Simulation summary

bare Mo(110), inhibitor layer of benzenethiol (bound by PhSH → C6H5* + S* + ½ H2), 1.54 nm² cell, 0.7 molecules per nm²
functional: r²SCAN+rVV10
remark: the first product reacted further; this form may be reached only by further steps
fractional surface coverage by the molecules' van der Waals spheres: 0.29
diameter of the largest opening between the molecules: 7.3 angstrom
⟨z<sub>top</sub>⟩ of the adsorbed molecules relative to the surface: 2.9 angstrom

amorphous Al<sub>2</sub>O<sub>3</sub> surface bearing 7.2 OH groups per nm², inhibitor layer of 2,2,6,6-tetramethyl-3,5-heptanedione (enol) (bound by Hthd + OH* → C11H19O2* + H2O), in-plane cell area 1.11 nm², areal density of 0.9 molecules/nm²
functional: r²SCAN+rVV10
remark: one patch of a glass that a learned potential made; the slab has a lower form
fractional surface coverage by the molecules' van der Waals spheres: 0.51
diameter of the largest opening between the molecules: 5.0 angstrom
⟨z<sub>top</sub>⟩ of the adsorbed molecules relative to the surface: 4.3 angstrom